| Compound | Case | Method | Remark | ZPE contribution to E_coads of both molecules before reaction [eV] |
|---|---|---|---|---|
| a-SiO₂ (4.1 OH/nm²) | etch step (*O)SiF3 + HCl(g) + NH3(g) → *OH + NH3(g) + SiClF3(g) (HCl breaking the last Si-O back bond, with NH3 as the proton's relay; once the site has reacted with 2 HF), initial d(Si-F) = 1.56, 1.57, 1.57 Å and d(Si-O) = 1.60 Å at the reacting Si, 1.60 Å bond broken, cell area 1.45 nm² | r²SCAN+rVV10 | a proton is already shared or passed in the adsorbed state; one patch of a glass that a learned potential made; one site of one small amorphous model; the surface is metastable, as it has a lower form | 0.28 |
| Si₃N₄ (amorphous, surface NH₂: 4.3 nm⁻², surface NH: 4.3 nm⁻²) | etch step (*N)2(*NH)Si(OH) + H2O(g) + H2O(g) → (*N)2Si(OH)2···*NH2 + H2O(g) (H2O adding across the Si-N back bond (to *NH), with a second H2O as the proton's relay), initial Si coordination: O 1.64, N 1.71, N 1.79, N 1.86 Å, cell area 1.16 nm² | r²SCAN+rVV10 | one patch of a glass that a learned potential made; one site of one small amorphous model; the surface is metastable, as it has a lower form | 0.21 |